Calculated properties

Within SCAN+rVV10, AlGaCO (Pmm2) is found to have an E_mix (ref. Al2CO and Ga2CO, both P-4m2) of -12.78 meV atom⁻¹.